At the r²SCAN level, a-Fe-B-Ni (28 at.% B and 12 at.% Ni, balance Fe) (remark: a learned potential made the glass) shows a harmonic heat capacity at 100 K of 0.228 J g⁻¹ K⁻¹, a harmonic heat capacity at 150 K of 0.334 J g⁻¹ K⁻¹, a harmonic heat capacity at 200 K of 0.401 J g⁻¹ K⁻¹, a harmonic heat capacity at 250 K of 0.446 J g⁻¹ K⁻¹, a harmonic heat capacity at 300 K of 0.476 J g⁻¹ K⁻¹ and a harmonic heat capacity at 400 K of 0.512 J g⁻¹ K⁻¹.
At the r²SCAN+rVV10 level, melt-quenched amorphous SiN0.724 (density 2.717 g/cm³) (remark: a learned potential made the glass) shows a harmonic heat capacity at 100 K of 0.200 J g⁻¹ K⁻¹, a harmonic heat capacity at 150 K of 0.361 J g⁻¹ K⁻¹, a harmonic heat capacity at 200 K of 0.502 J g⁻¹ K⁻¹, a harmonic heat capacity at 250 K of 0.617 J g⁻¹ K⁻¹, a harmonic heat capacity at 300 K of 0.709 J g⁻¹ K⁻¹ and a harmonic heat capacity at 400 K of 0.840 J g⁻¹ K⁻¹.